Computed values

[HSE06] tetragonal AgSr4 in I4/m: D(E) averaged from about 0.2 eV below to about 0.2 eV above EF = 0.981 states/eV per atom
[PBEsol] 4H-Ge in P63/mmc, (10-11) facet, 7.6 Å slab, dangling bonds saturated with H: excess energy per unit surface area vs. the bulk and free H2 molecules = 0.416 J m⁻²
[HSE06] tetragonal NpOSe in P4/nmm, As_Se defect, 1-in-8 replacement (remark: doubtful): D(E) averaged from about 0.4 eV below to about 0.4 eV above EF = 0.319 states/eV per atom, spin polarization near EF = 72.73 %
[HSE06] monoclinic Sc2YCaSe4 in P2/m, neutral V_Se defect (next to 1 Ca, 3 Sc and 2 Y), 32-atom supercell, referenced to the pure elements (remark: doubtful: it includes the strain energy of another functional's geometry): defect formation energy = 4.11 eV
[BEEF-vdW] trigonal TaTiSi in P31m, Ge_Si defect (6-fold site), 1-in-9 replacement (remark: doubtful: it includes the strain energy of another functional's geometry): ΔE_sub = 0.56 eV
[OFR2] tetragonal AuPt9V2 in P4/mmm, Ni_Pt defect (site 4 of 4), 1-in-18 replacement: D(E) averaged from about 0.4 eV below to about 0.4 eV above EF = 0.951 states/eV per atom, spin polarization near EF = 34.41 %, maximum site-projected spin moment = 1.079 μ_B
[HSE06] orthorhombic NiWSi in Pnma (remark: doubtful: it includes the strain energy of another functional's geometry): E_f = -0.36 eV atom⁻¹
[HSE06] orthorhombic CaCsBr3 in Cmcm, (1 0 0) facet, 8.6 Å slab: theoretical band gap = 4.55 eV